Compound & System & Functional & Remark & Result \\
\hline
initially bare Ru(10-10), after adsorbing 1.1 Cl per nm² & 0.92 nm² cell & r2SCAN+rVV10 & its electronic state is in doubt; r2SCAN+rVV10's magnetism here may be an artefact & Bader charge state (average net charge) of newly added Cl attached to 2 Ru -0.49 e; mean Cl-Ru bond length for added Cl bonded to 2 Ru 2.398 Å \\
initially bare rutile GeO2(110), after replacing 1.9 O per nm² by 2 Cl each & 1.07 nm² cell & r2SCAN+rVV10 & sensitive to the slab's thickness & Bader charge state (average net charge) of newly added Cl attached to 2 Ge -0.51 e; mean Cl-Ge bond length for added Cl bonded to 2 Ge 2.334 Å \\
bare SrO-terminated tetragonal SrTiO₃(001) after adsorption of 7.4 HBr per nm² & 1.21 nm² surface cell & r2SCAN+rVV10 & a rebuilt layer, which a real surface needn't reach & Bader charge state (average net charge) of newly added H attached to 1 O 0.58 e; mean H-O bond length for added H bonded to 1 O 0.972 Å \\